DFT results

crystal & space group & system & functional & theoretical bandgap energy [eV] \\
\hline
PtSSe & - & two-dimensional structure & PBEsol & 1.50 \\
TaNb2P3 & Cc & - & PBEsol & 0.00 \\
LiCuClBr & R3m & - & PBE0 & 3.78 \\
wurtzite SnC & P63mc & +1.5% biaxial strain in the (0001) plane & PBE0@PBE & 2.01 \\